First-principles data

| Formula | System | Method | Remark | Energy of the final state relative to the neutral passivated site alone and a hole at the valence edge of Si [eV] |
|---|---|---|---|---|
| three-coordinated Si dangling-bond site (all three neighbours Si) near the interface of HfO₂/SiO₂ on a Si(001) substrate | 0.4 Å into the Si from interface 1, the upper (001) face of Si against SiO2, total charge +1, reaction: Si-H → bare Si + H in a nearby bond | HISS | one path at one site in one model; the products have a lower arrangement; the same calculation in HSE06 missed its lab check | 1.56 |